amorphous phase of InGaZnO4 (3 K/ps quench), O atom (bonded to 1 In, 2 Ga and 1 Zn; to 1 In and 2 Ga without the defect; 4.00 Å from the defect) at an O vacancy holding two H (charge 0; as two H on metals; the missing O was bonded to 3 Ga; nearest metals Ga at 1.6 Å, Ga at 2.1 Å, Ga at 2.8 Å, Ga at 2.9 Å and Zn at 3.3 Å); HSE06 on r2SCAN geometries (remark: such values missed their lab check; a learned potential made the glass; includes a lasting rearrangement of the glass); NQCC C_Q for ¹⁷O 3.89 MHz